DFT results

PET-OMAD-S (machine-learned potential) gives HfTi3Si4 (space group Pm) (Pm order with 40% unlike pairs) an energy difference ΔE with respect to the P21/m ordered configuration of -0.397 meV per atom.

PBE+D3(BJ) gives ordered HfSe1.5Te0.5 (space group Cm) (Cm order) an energy difference ΔE with respect to the P21/m ordered configuration of 0.891 meV per atom.

PBE+rVV10L gives HfZr2N3 (space group C2/m) (remark: doubtful: it includes the strain energy of another functional's geometry) an energy difference ΔE with respect to the P21/m ordered configuration of 0.500 meV per atom.

PBE+D3(BJ) predicts that Pt2SSe3 (space group Pm) has an energy difference ΔE with respect to the P21/m ordered configuration of 0.888 meV per atom.

LAK gives CoNi2Al3 (space group C2/m) (remark: doubtful: it includes the strain energy of another functional's geometry) an energy difference ΔE with respect to the P21/m ordered configuration of 13.69 meV per atom.

RPBE predicts that Ta3VC4 (space group Cmmm) (remark: doubtful: it includes the strain energy of another functional's geometry) has an energy difference ΔE with respect to the P21/m ordered configuration of -0.982 meV per atom.

DFT-LDA predicts that BiSbSeTe2 (space group Cm) (remark: doubtful: it includes the strain energy of another functional's geometry) has an energy difference ΔE with respect to the P21/m ordered configuration of 1.116 meV per atom.

PET-OMAD-S+D3(BJ) (machine-learned potential) gives ordered SnS1.5Se0.5 (space group Cm) an energy difference ΔE with respect to the P21/m ordered configuration of 1.027 meV per atom.

MACE-MPA-0+D3(BJ) (machine-learned potential) predicts that ordered InSe0.5S0.5 (space group Cm) has an energy difference ΔE with respect to the P21/m ordered configuration of -0.436 meV per atom.

revPBE+D3(BJ) gives BiSbTe3 (space group R3m) (R3m order with 50% unlike pairs) (remark: doubtful: it includes the strain energy of another functional's geometry) an energy difference ΔE with respect to the P21/m ordered configuration of 0.351 meV per atom.

r2SCAN+rVV10 gives Zr2TiN3 (space group P2/m) (remark: doubtful: it includes the strain energy of another functional's geometry) an energy difference ΔE with respect to the P21/m ordered configuration of 8.816 meV per atom.